Calculations on a Mo-on-Hf substitution (Mo_{Hf}) (next to 6 N) in HfNbCN (P3m1) (25% Mo) with r²SCAN+SOC yield a density of states within about 0.4 eV of the Fermi energy of 0.384 states/eV per atom.
Calculations on the (001) surface of VMo2 (I4/mmm) (18.4 Å film) with HSE yield a density of states within about 0.2 eV of the Fermi energy of 0.800 states/eV per atom.
With LDA, we obtain for a neutral O vacancy defect (Vac_{O}) (site 3 of 3) in Li₅NbO₅ (C2/c) (44-atom cell, from the pure elements) (remark: doubtful: it includes the strain energy of another functional's geometry) a formation energy E_f of 6.55 eV.
With WC, we obtain for the Ti₂CuAl₄ (11-20) surface (R3m) (5.6 Å film) a computed band-gap energy of 0.00 eV.